First-principles data

At the LAK on r²SCAN geometries level, a Ga atom (bonded to 5 O; to 4 O without the defect; 2.46 Å from the defect) at interstitial H (charge +1; as a hydroxyl; nearest metals Ga at 2.3 Å, Zn at 2.4 Å, Ga at 2.5 Å, Ga at 2.9 Å and In at 3.3 Å) in a-InGaZnO (In:Ga:Zn = 2:1:2) (remark: such values missed their lab check; a learned potential made the glass; includes a lasting rearrangement of the glass) shows a ⁷¹Ga C_Q of 8.4 MHz.
At the CCSD(T)//ωB97X-D3(BJ) level, the exchange reaction AlH(CH3)2(g) + Si2H6(g) → AlH2(CH3)(g) + CH3SiH2SiH3(g) (remark: not checked against measurements) shows a ΔH of reaction at 298 K of 5.5 kJ mol⁻¹.
At the G0W0@r²SCAN + r²SCAN relaxation energies level, a B_{i} center in sinoite (N2OSi2) (remark: a lower state may be missing; a charge may not be stable; an unsure finite-size correction; the carriers may be the host's own; the host's gap may be too narrow; not converged with the cell's size; not checked against measurements) shows a (2−/3−) CTL above the VBM of 6.94 eV.
According to r²SCAN ΔSCF on r²SCAN+rVV10 geometries, a C atom (bonded to H, 2 C and Mg; C-C 1.39 to 1.44 Å, C-Mg 2.40 Å) of intact adsorbed MgCp2 on Mo(110) surface with a 1/2 ML (2×1) oxygen overlayer in threefold sites (θ = 0.89 nm⁻²) (remark: not checked against measurements; partly dissociated, with a bond stretched by over 18%) has a core-level C 1s binding-energy shift (relative to C bonded to H, 2 C and Mg in gaseous MgCp2, after adding the adsorbate-free surface's work function) of -0.96 eV, an initial-state part of the C 1s shift (relative to C bonded to H, 2 C and Mg in gaseous MgCp2, after adding the adsorbate-free surface's work function) of 1.40 eV and a final-state (screening) part of the C 1s shift (relative to C bonded to H, 2 C and Mg in gaseous MgCp2, after adding the adsorbate-free surface's work function) of -2.36 eV.
According to LAK on r²SCAN geometries, a Ga atom (bonded to 4 O; 2.48 Å from the defect) at interstitial H (charge +1; as a hydroxyl; nearest metals Ga at 2.4 Å, Ga at 2.5 Å, In at 2.5 Å, Ga at 2.8 Å and Ga at 2.9 Å) in amorphous oxide of In and Ga in the atomic ratio 1:5 (remark: such values missed their lab check; a learned potential made the glass) has a ⁷¹Ga C_Q of -13.2 MHz.
At the rev-vdW-DF2 on r²SCAN+rVV10 geometries level, one CO molecule in amorphous SiOC (9 at.% C, no H, modeled as Si42C10O64) (energetically preferred site in one glass model, centered 3.07 Å from the nearest atom of the unperturbed network, closest approach C–O at 2.94 Å) (remark: not checked against measurements; the glass is a bond-switching model; for the intact gas, which may also react with the glass) shows an insertion energy (from the gas phase, negative when bound) of -0.30 eV.
At the a collision-limit estimate on ωB97M(2)//PBE0-D3(BJ) level, the gas-phase reaction Fe(C6H6)(C4H6) → Fe(C6H6) + butadiene (C4H6: butadiene) (remark: not checked against measurements; the functionals disagree widely; far from the other functionals) shows an upper-limit estimate of log10(k_∞ / s⁻¹) at T = 200 °C of -24.7, an upper-limit estimate of log10(k_∞ / s⁻¹) at T = 300 °C of -16.9 and an upper-limit estimate of log10(k_∞ / s⁻¹) at T = 400 °C of -11.4.
At the r2SCAN level, magnesium- and silicon-codoped wurtzite AlN, with 8.33% and 8.33% of cation sites occupied, respectively (zero external stress, random alloy modelled by one Al40Mg4Si4N48 SQS) (remark: the same calculation in r2SCAN+rVV10 missed its lab check) shows a k_t² of 6.5 %.
According to HSE06 ΔSCF, an O atom (bonded to 2 Si at 1.62 to 1.72 Å with an angle of 151°; 1.7 Å from the defect's centre; 0.2 Å into the amorphous SiO2 from the Si/SiO2 interface at the channel's upper face) at a Si dangling bond (backed by two Si and one O) (charge -1; at the Si/SiO2 interface at the channel's upper face) in a stack of (001) silicon with HfO2 over a nitrogen-containing SiO2 interlayer (remark: atoms' shifts narrowly missed their lab check; one small model of the interface) has an O 1s core-level shift relative to the mean binding energy inside the defect-free amorphous SiO2 on the channel's upper face of -1.94 eV.
According to ωB97M-V/SMD//B3LYP-D4, the aqueous cleavage of the B-N bond of B(NH2)(OH)-NHB(NH2)2 (a cluster model of boron nitride) by OH⁻ (associative attack at 1 molar etchant, with 3 more water molecules included explicitly) (remark: this method missed its lab check) has a free energy of the pre-reaction complex with respect to the isolated reactants at 25 °C of 24.3 kJ mol⁻¹, an activation free energy from the separated reactants to the first transition state (B–O bond formation) at 25 °C of 82.4 kJ mol⁻¹, a free-energy difference at 25 °C (first intermediate, an adduct, minus separated reactants) of 42.3 kJ mol⁻¹, a Gibbs free energy of the second transition state (H transfer) relative to the separated reactants at 25 °C of 62.8 kJ mol⁻¹, a ΔG of the second intermediate vs. separated reactants (adduct, 25 °C) of 51.1 kJ mol⁻¹ and a G_rel of the 3rd TS (B-N bond-breaking step, T = 25 °C, zero at isolated reactants) of 52.8 kJ mol⁻¹.
According to transition-state theory on rev-vdW-DF2//r²SCAN+rVV10, the reaction Hf(MeCp)2Me(OMe) → C14H19HfO* + H* (by C-H scission; Hf(MeCp)2Me(OMe) = methoxo(methyl)bis(methylcyclopentadienyl)hafnium) at a full inhibitor layer of ethanol (bound by EtOH → C2H5O* + ½ H2; 5.7 per nm²) on clean Ru(0001) (A = 1.57 nm², P = 10 Pa) (remark: not checked against measurements; an unconfirmed saddle; assumes that the H is carried off; with estimated vibrations) has a log10 of the site-normalized net reaction rate in s⁻¹ at 150 °C, with competing channels neglected of -17.9, a log10 of the site-normalized net reaction rate in s⁻¹ at 250 °C, with competing channels neglected of -15.3 and a log10 of the site-normalized net reaction rate in s⁻¹ at 350 °C, with competing channels neglected of -13.6.
At the r²SCAN+rVV10 + SOC level, 1T-ZrSe2 (monolayer, free-standing), defect: V_Se (remark: a shallow level, mostly set by the cell's size; depends on the cell's size; such values missed their lab check) shows a (2+/+) CTL above the VBM of 0.29 eV, a (2+/+) CTL below the CBM of 0.40 eV, a defect level ε(+2/+1) with respect to the vacuum level of -5.55 eV, a (+/0) CTL above the VBM of 0.54 eV, a (+/0) CTL below the CBM of 0.15 eV and a defect level ε(+1/0) with respect to the vacuum level of -5.29 eV.
According to HSE06+rVV10 on r²SCAN+rVV10 geometries, single Sb atom on bicrystalline freestanding monolayer h-BN, 21.8° tilt boundary, 5-7 ring structure with B-B bonds (where the adatom comes to rest from above, 2D periodic sheet model with 96 atoms) (remark: the cell has a second, opposite boundary) has a highest occupied level relative to vacuum on the atom side of -5.34 eV and a LUMO level, with the atom-side vacuum level as zero of -3.10 eV.
At the PBEsol level, Pd_5 on bare β-Mo2N-type tetragonal W2N(001) (lowest-energy geometry found, no chemical reaction with the support) (remark: the same calculation in r2SCAN+rVV10 missed its lab check; rests on an intact structure that is metastable against reacting with the surface; the surface is metastable, as it has a lower form) shows a ΔE of fission into supported clusters of size 3 and 2 of 2.08 eV.
According to rev-vdW-DF2, CH3CH2I* dissociation to CH2CH2I* + H* at the (111) surface of nickel (remark: this method missed its lab check; further bonds break past the saddle) has an energy barrier for the surface reaction from the adsorbed initial state of 0.90 eV and an energy of the activated complex relative to the reactant in the gas phase of -0.20 eV.
At the rev-vdW-DF2 level, CHOH* dissociation to COH* + H* at the (111) surface of rhodium shows a d_TS(C-H), breaking bond of 1.32 angstrom, a modulus of the imaginary harmonic frequency of the transition structure on a rigid slab of 117 cm⁻¹, a net Bader charge of the adsorbate at the transition state of -0.14 e and a ZPE difference between transition state and initial state of -0.09 eV.